DFT results

At the PBE level, Cs4I3Br (space group Im-3m) (at 3 GPa) shows a lattice constant a of 8.677 Å, a density of 5.044 g/cm³, a mean distance to the nearest neighbour of 3.757 Å, a shortest distance from Br to its first shell of neighbours of 3.757 Å, a longest distance from Br to its first shell of neighbours of 3.757 Å and a change in volume of -16.68 %.
According to PBE, Sn4GeS3Te2 (space group R3m) (+1% biaxial strain in the (0001) plane) has a lattice constant a of 4.269 Å, a lattice constant c of 52.00 Å, a density of 5.457 g/cm³, a mean distance to the nearest neighbour of 2.915 Å, a shortest distance from S to its first shell of neighbours of 2.750 Å and a longest distance from S to its first shell of neighbours of 3.064 Å.